Computed values

zircon-type VHoO4 by the study of doping limits (r2SCAN, against HSE06's band edges) -> n-type doping limit below the CBM -0.911 eV, p-type Fermi level limit above E_v 0.90 eV
monoclinic AlYSe3 [#6] by the study of doping limits (r2SCAN+rVV10, against HSE06's band edges) -> n-type doping limit below the CBM -0.24 eV, p-type Fermi level limit above E_v 0.41 eV